DFT results

Crystal & Space group & Case & Functional & Remark & Result \\
\hline
monoclinic hafnium oxide & P2$_{1}$/c & S–H defect pair (S$_{O}$–H$_{i}$), in its lowest form at each charge & DD-r²SCAN & not checked against measurements & trace of the relaxation volume tensor for q = +1, E$_{F}$ at the VBM 3.1 Å³; V$_{rel}$ (q = +1, E$_{F}$ = CBM) 4.4 Å³; dE_f/dε_∥ ((001) biaxial strain, tension positive, charge state +1, E$_{F}$ = E$_{VBM}$) -305 meV/%; rate of change of formation energy with axial tensile strain, stress applied along [100] only, charge +1, electron chemical potential at the valence band maximum 13 meV/% \\
water attack on cluster-modeled SiCN (SiF$_{3}$-N(CH$_{3}$)$_{2}$) with Si-N bond rupture in aqueous solution & - & 3 further explicit waters, in pure water, associative path & r²SCAN-D4/SMD//B3LYP-D4 & this method missed its lab check & ΔG$_{PC}$ relative to isolated reactants (T = 25 °C) -107.7 kJ mol⁻¹ \\
fluorinated m-ZrO$_{2}$($\bar{1}$11) with 18.0 F/nm² & - & top Zr atom (originally bonded to 6 F; already out on the surface, 6.4 Å from its lattice site) carrying 4 SCH3 (the surface has 4 F fewer), in a rebuilt form of the surface, 1.33 nm² cell & r²SCAN+rVV10 & a state may be metastable; includes a rearrangement of the surface; the surface has many rebuilt forms, and lower ones may exist; the surface is metastable, as it has a lower form & Bader atomic charge of Zr 2.28 e; total ligand charge from Bader analysis -1.80 e; displacement of the Zr atom away from the surface -0.19 Å; smallest bond length linking the zirconium atom to the surface 2.25 Å; residual coordination number of the Zr atom to the surface 2 \\
Ni$_{2}$Al$_{3}$ intermetallic & P$\bar{3}$m1 & freestanding [2$\bar{1}$$\bar{1}$0]-oriented nanowire, 0.85 nm in diameter,, 17 atoms per repeat, as Al10Ni7, 300 K, current along the wire, by projection on atomic spheres & r2SCAN & - & fraction of the ballistic conductance carried by undercoordinated atoms 83.0 % \\
NH$_{2}$/NH-terminated β-Si$_{3}$N$_{4}$(0001) (6.0 NH$_{2}$/nm², 6.0 NH/nm²) & - & etch step (*N)2Si(OH)2 + HF(g) → (*N)SiF(OH)2 + *NH (HF breaking the Si-N back bond; once the site has reacted with 1 H2O; the site also has a dative bond to *NH2), 1.50 nm² cell & r²SCAN+rVV10 & includes the relief of any strain from the step before; other bonds change too & ZPE(product) − ZPE(separated reactants) 0.05 eV \\
cubic BN (F-43m) doped with C on 1.56% of the N sites (1.3×10²¹ cm⁻³) & - & periodic array of neutral dopants, at the undoped r2SCAN lattice, site symmetry 3m, no spin-orbit coupling & r2SCAN & not checked against measurements; another form is close in energy, and other methods may prefer it; one dopant per cell can't show mixed charge states & no. of free carriers per dopant (host conduction or valence band) 0.00 \\
chlorine loss from adsorbed SiCl$_{3}$CH$_{3}$ (SiCl$_{3}$CH$_{3}$* → SiCl$_{2}$CH$_{3}$* + Cl*) on the Si/Ti-terminated C54-TiSi$_{2}$(131) slab with bulk axes a < b < c & - & - & optB88-vdW//rev-vdW-DF2 & not checked against measurements & energy of reaction with all species adsorbed separately -2.12 eV \\
Ge(111):H (1 H per top Ge) & - & etch step (*Ge)3GeBr + HBr(g) → (*Ge)2GeBr2 + *GeH (HBr breaking the Ge-Ge back bond), 1.25 nm² cell & transition-state theory on HSE06-D3(BJ)//r²SCAN+rVV10 with a ωB97M-V cluster correction & r2SCAN+rVV10 missed its lab check on barriers & base-10 logarithm of the reaction rate in s⁻¹ per unoccupied site, starting from the gaseous reactant at 1 Torr and 25 °C -29.5; base-10 logarithm of the reaction rate in s⁻¹ per unoccupied site, starting from the gaseous reactant at 1 Torr and 250 °C -15.6; base-10 logarithm of the reaction rate in s⁻¹ per unoccupied site, starting from the gaseous reactant at 1 Torr and 600 °C -8.1; log10(k/s⁻¹) for barrier crossing from the adsorbed state at 25 °C -23.1; log10(k/s⁻¹) for barrier crossing from the adsorbed state at 250 °C -7.9 \\